Calculated properties

We ran r²SCAN on ZrTiNbN3 (Imm2, #44) (-1.5% uniaxial deformation along [100]) and found that its average DOS within approximately ±0.2 eV of the Fermi level is 0.391 states/eV per atom.
When HfWCSi (R3m, #160) (biaxial ε∥ = -2%, (0001) plane) is calculated with LDA, the average DOS within approximately ±0.2 eV of the Fermi level is 0.564 states/eV per atom and the mean Fermi velocity ⟨vF⟩ is 4.039 10⁵ m/s.
When TiNb2TaSi4 (Pmm2) is calculated with PBE, the average DOS within approximately ±0.2 eV of the Fermi level is 0.452 states/eV per atom.
When Al2Mo (P-3m1) is calculated with rSCAN, the average DOS within approximately ±0.2 eV of the Fermi level is 0.542 states/eV per atom and the mean Fermi velocity ⟨vF⟩ is 4.380 10⁵ m/s.
We ran r²SCAN on ScTaCd2As2 (F222) (on the lattice of ScTaGa2As2) and found that its average DOS within approximately ±0.2 eV of the Fermi level is 0.651 states/eV per atom.
We ran PW91 on MnFeGe4 (I422, #97) and found that its average DOS within approximately ±0.2 eV of the Fermi level is 0.537 states/eV per atom.
We ran RPBE on PtCo3Ge4 (Pm) (remark: doubtful) and found that its average DOS within approximately ±0.2 eV of the Fermi level is 0.454 states/eV per atom.
We ran PBE on ordered Sn0.5Ge0.5Pb2 (P3m1, #156) and found that its average DOS within approximately ±0.2 eV of the Fermi level is 0.220 states/eV per atom.
We ran optB88-vdW on RuIrGeSi (P4mm, #99) (biaxial ε∥ = -0.5%, (001) plane) and found that its average DOS within approximately ±0.2 eV of the Fermi level is 0.501 states/eV per atom, its mean Fermi velocity ⟨vF⟩ is 4.708 10⁵ m/s, its elastic strain energy is 0.597 meV/atom and its mean in-plane normal stress in the tension-positive convention is -1.651 GPa.
When Li3Au (Fm-3m, #225) is calculated with PBEsol, the average DOS within approximately ±0.2 eV of the Fermi level is 0.332 states/eV per atom and the mean Fermi velocity ⟨vF⟩ is 7.100 10⁵ m/s.
We ran vdW-DF on Ti2TaNi2PdGe3 (Amm2, #38) (biaxial ε∥ = -0.75%, (001) plane) (remark: doubtful: the average over energy may be far from the value at the Fermi level itself, and can even change the other way) and found that its average DOS within approximately ±0.2 eV of the Fermi level is 0.595 states/eV per atom.
When Pt2GaBi (Pmmn, #59) is calculated with rev-vdW-DF2, the average DOS within approximately ±0.2 eV of the Fermi level is 0.435 states/eV per atom.